According to HSE, the F-Ga pair (F_O–Ga_Mg) in periclase (MgO) (charge +1, spin 1/2, about C4v symmetry, nucleus: Mg with 1 F at 1.95 Å and 5 O at 1.99 to 2.10 Å, 4.49 Å from the atom with the most spin) (remark: this charge is never the stable one) has a quadrupole coupling eQVzz/h of ²⁵Mg of -3.20 MHz, a field-gradient asymmetry η of 0.00, a net spin on the atom (in its Voronoi cell) of 0.003 electrons, a net s spin on the atom (in its PAW sphere) of 0.001 electrons and a net p spin on the atom (in its PAW sphere) of 0.001 electrons.
At the DD-PBE0 on HSE06 geometries level, the Mg-S pair (Mg_Si–S_C) in 4H-SiC (4H polytype, charge +1, spin 1/2, on the quasi-cubic site of C and the quasi-cubic site of Si, about C1 symmetry, nucleus: Mg with 4 C at 2.02 to 2.57 Å and 1 S at 2.36 Å, part of the defect, 2.1 Å from the atom with the most spin) shows a quadrupole coupling eQVzz/h of ²⁵Mg of -19.4 MHz and a net spin on the atom (in its Voronoi cell) of 0.048 electrons.
At the PBEsol on HSE06 geometries level, Mg on Hf's site next to a vacancy of O in HfO2 [Pca21] (charge +1, spin 1/2, on the O site with 3 Hf at a mean 2.10 Å, about C1 symmetry, nucleus: Mg with 6 O at 2.05 to 2.27 Å, part of the defect, 2.24 Å from the atom with the most spin) (remark: this charge is never the stable one; the electron may be partly the host's own) shows a quadrupole coupling eQVzz/h of ²⁵Mg of -8.16 MHz and a net spin on the atom (in its Voronoi cell) of -0.003 electrons.
At the r²SCAN on HSE06 geometries level, the Mg-Ti pair (Mg_Al–Ti_Al) in w-AlN (charge -1, spin 1/2, about Cs symmetry, nucleus: Mg with 4 N at 2.01 to 2.07 Å, part of the defect, 3.0 Å from the atom with the most spin) shows a quadrupole coupling eQVzz/h of ²⁵Mg of 6.31 MHz and a net spin on the atom (in its Voronoi cell) of 0.003 electrons.